Computed values

Within DFT-LDA, Pt2Se6Zr in P-3m1 (+2% uniaxial strain along [1-100], other dimensions held) is found to have a near-Fermi-level density of states (DOS, window half-width ≈ 0.2 eV) of 0.160 states/eV per atom.
Within B3PW91, CsF in P63/mmc is found to have a calculated direct band gap of 7.104 eV.
Within DFT (PBE), Al2RhRu in P4/mmm (on the lattice of RhCoAl2) is found to have a near-Fermi-level density of states (DOS, window half-width ≈ 0.2 eV) of 0.371 states/eV per atom and an average Fermi velocity of 6.208 10⁵ m/s.
Within PBE+D3(BJ), GaGeSb3Se8Sn in Pm is found to have a ρ of 6.185 g cm⁻³, a mean nearest-neighbour (NN) spacing of 2.695 angstrom, a unit-cell parameter a of 6.758 angstrom, a lattice parameter b of 3.900 angstrom, a unit-cell parameter c of 13.03 angstrom and an angle β between the conventional lattice vectors a and c of 100.3 deg.
Within GW (G0W0@PBE), Al3O6Y in R3 (-3.6% uniaxial strain along [0001]) is found to have a calculated direct band gap of 7.110 eV.
Within HSEsol, ScPb2BiO6 in Fm-3m is found to have a calculated direct band gap of 3.503 eV.
Cr2HfN3 in I4/mmm was studied in DFT (PBE), where its near-Fermi-level density of states (DOS, window half-width ≈ 0.2 eV) equals 0.364 states/eV per atom, its spin polarization ratio near the Fermi energy equals 26.49 % and its largest on-site spin moment equals 2.397 Bohr magnetons.
Al2BiLaO6 in P4/nbm was studied in PBEsol+D3, where its hole effective mass (harmonic mean over directions) equals 1.003 mₑ.
CaPbF4 in P4/nmm was studied in PBE+D3(BJ) (remark: doubtful), where its hole effective mass (harmonic mean over directions) equals 3.247 mₑ.
BiInLa2O6 in P-6m2 was studied in MACE-MPA-0 (machine-learned potential), where its K_0 equals 111 GPa.
Within r2SCAN+rVV10, Cu2Ni6PdSn3 in P-3m1 (-4.5% biaxial strain in the (0001) plane) is found to have a near-Fermi-level density of states (DOS, window half-width ≈ 0.4 eV) of 0.498 states/eV per atom, a strain energy E_s of 62.59 meV per atom and a mean biaxial stress (tension positive) of -17.61 GPa.
Within DFT (r2SCAN), B4CoFe3 in Pm (+2% uniaxial strain along [001]) is found to have a unit-cell parameter a of 3.968 angstrom, a lattice parameter b of 2.919 angstrom, a unit-cell parameter c of 5.549 angstrom, a ρ of 6.969 g cm⁻³, a mean nearest-neighbour (NN) spacing of 1.953 angstrom and a min. Fe–1NN distance of 2.094 angstrom.
Ca6Mg17Mn6 in Fm-3m was studied in DFT (PBE), where its magnetization M equals 0.78 μB per atom.
Within DFT (r2SCAN), ordered Zr0.5Hf0.5C in R-3m is found to have a ρ of 9.543 g cm⁻³, a mean nearest-neighbour (NN) spacing of 2.332 angstrom, a unit-cell parameter a of 3.306 angstrom, a unit-cell parameter c of 16.20 angstrom and a mean bond length between the Hf site and its 6 nearest neighbours of 2.326 angstrom.
CN3Nb4 in P3m1 (P3m1 order with 12% unlike pairs) was studied in r2SCAN+D3(BJ)-ATM, where its calculated electronic band gap equals 0.00 eV.
Within PBE+D3(BJ), Sn2GeSi in P-4m2 (-0.5% biaxial strain in the (001) plane) is found to have a strain energy E_s of 0.373 meV per atom and a mean biaxial stress (tension positive) of -0.438 GPa.
ordered SnS1.25Se0.75 in Cm (at 4 GPa) was studied in PBE+D3(BJ), where its atomic volume equals 21.7 Å³ per atom.
EuMg2Sb2 in P-3m1 was studied in MACE-MPA-0 (machine-learned potential), where its formation energy from the elements equals -0.75 eV/atom.
Within DFT (PBEsol), FeMnNi2P2 in Pmn2_1 (+2% biaxial strain in the (001) plane) is found to have a magnetization M of 0.51 μB per atom.
Within PBE+D3(BJ), AlAuClP in R3m is found to have a near-Fermi-level density of states (DOS, window half-width ≈ 0.2 eV) of 0.254 states/eV per atom and an average Fermi velocity of 4.605 10⁵ m/s.
H3KNb in Pm-3m (+1% biaxial strain in the (111) plane) was studied in PET-OMAD-S (machine-learned potential), where its atomic volume equals 12.3 Å³ per atom.
Ta4SnSe10 in R3m was studied in DFT-LDA (remark: doubtful: it includes the strain energy of another functional's geometry), where its formation energy from the elements equals -0.64 eV/atom.
Ta7W in P2/m was studied in PW91, where its near-Fermi-level density of states (DOS, window half-width ≈ 0.2 eV) equals 1.181 states/eV per atom.
Within DFT (r2SCAN), AuCu3-type ScIn3 in Pm-3m is found to have a near-Fermi-level density of states (DOS, window half-width ≈ 0.2 eV) of 0.483 states/eV per atom and an average Fermi velocity of 6.053 10⁵ m/s.
Within r2SCAN+D3(BJ), ordered Hf0.5Zr0.5TaSe4 in P2/m (+4.5% biaxial strain in the (001) plane) is found to have a near-Fermi-level density of states (DOS, window half-width ≈ 0.4 eV) of 0.506 states/eV per atom, a strain energy E_s of 42.69 meV per atom and a mean biaxial stress (tension positive) of 5.971 GPa.
CdRbSb in P4/nmm was studied in DFT (r2SCAN), where its atomic volume equals 34.6 Å³ per atom.
Within DFT (r2SCAN), ZrMoN2 in P-6m2 is found to have a near-Fermi-level density of states (DOS, window half-width ≈ 0.2 eV) of 0.208 states/eV per atom and an average Fermi velocity of 2.538 10⁵ m/s.
Within PET-OMAD-S (machine-learned potential), CaLaAg4Ge4 in C2/m is found to have an atomic volume of 20.0 Å³ per atom.
Within MACE-MPA-0 (machine-learned potential), LiLaSb2O7 in I-4m2 is found to have a min. optical phonon freq. at Γ (imag. as negative) of 94.30 1/cm.
Within DFT (PBE), a sheet of Ga3Se2S (-1.5% biaxial strain in its plane) is found to have an E_vac − E_CBM of 3.73 eV.
Within DFT (PBEsol), rhombohedral potassium metaniobate in R3m is found to have a mean clamped-ion dielectric constant of 5.182. In the lab, KNbO3 (Amm2) shows an electronic permittivity of 4.69.
half-Heusler BiLuPt in F-43m was studied in DFT (PBEsol), where its near-Fermi-level density of states (DOS, window half-width ≈ 0.2 eV) equals 0.084 states/eV per atom.